Simulation summary

Formula & System & Theory & Remark & ¹⁷O C_Q [MHz] \\
\hline
amorphous InGaZnO4 (cooled at 3 K/ps) & O atom (bonded to 1 In, 2 Ga and 1 Zn; 3.17 Å from the defect) at an O vacancy holding one H (charge -1; as H on metal; the missing O was bonded to 2 In and 1 Ga; nearest metals Ga at 1.5 Å, In at 1.8 Å, In at 2.3 Å, Zn at 3.1 Å and Zn at 3.2 Å) & HSE06 on r²SCAN geometries & such values missed their lab check; a learned potential made the glass; it may ionize in a larger cell; metals trap two of the electrons, and in HSE06 such forms are almost never as stable as charge +1 & 1.67 \\